[PET-OMat-S (machine-learned potential)] Mo4Co3 in P6/mmm: shear modulus (Hill average) = 129.2 GPa, Young's modulus (Hill average) = 328.7 GPa, elastic constant C11 = 421.2 GPa, elastic constant C12 = 164.4 GPa, elastic constant C13 = 107.7 GPa, elastic constant C33 = 573.6 GPa
[PET-OMAD-S (machine-learned potential)] Ti₄CP₂N in No. 164 (remark: without LO-TO splitting): highest zone-center phonon = 604 cm-1
[DFT (PBEsol)] BiGaSe₃ in No. 2, neutral vacant Se site (Va_Se) (next to 3 Bi), 30 atoms per supercell, pure elements as reference: formation energy = 1.20 eV
[DFT (PBEsol)] Y₂MnSe₄ in No. 227: magnetic moment = 0.71 μB/atom
[DFT (r2SCAN)] AlBP₂ in No. 31, Zn substitutional on Al (Zn_Al), substitution level 1/8: substitution energy = 0.88 eV
[hybrid DFT (HSE06)] Sr₄Cu₄Bi₃Sb in No. 44: calculated band gap = 0.37 eV
[DFT (LDA)] Cs₂PdH₂ in No. 58, Au substitutional on Pd (Au_Pd), substitution level 1/6 (remark: doubtful: the moment doesn't fit the electron count, so bands are partly filled on this k-mesh): net spin moment of the cell = 0.688 μB, largest spin moment on one atom = 0.127 μB
[DFT (PBEsol)] VMo₄Ir₅ in No. 123: elastic constant C33 = 524.0 GPa, elastic constant C44 = 224.4 GPa, Poisson's ratio (Hill average) = 0.270, longitudinal speed of sound in a polycrystal = 5.945 km/s, transverse speed of sound in a polycrystal = 3.338 km/s, elastic Debye temperature = 455.3 K
[GW (G₀W₀@r2SCAN)] BaBe₂ZnB₂O₆F₂ in No. 147: calculated widest gap near the Fermi level = 8.034 eV, calculated gap between filled and empty levels = 8.034 eV
[DFT (PBEsol)] Mg₂LaAs₂ in No. 164 (remark: without LO-TO splitting): highest zone-center phonon = 274 cm-1
[HSE06+D3(BJ)] Ti₃S₅Te in No. 156, neutral interstitial O atom (Oᵢ), 36 atoms per supercell, pure elements as reference (remark: doubtful: it includes the strain energy of another functional's geometry): formation energy = -0.64 eV
[SCAN+rVV10] Zn₂WO₄ in No. 15, In substitutional on Zn (In_Zn), substitution level 1/8 (remark: doubtful: it includes the strain energy of another functional's geometry): substitution energy = 0.52 eV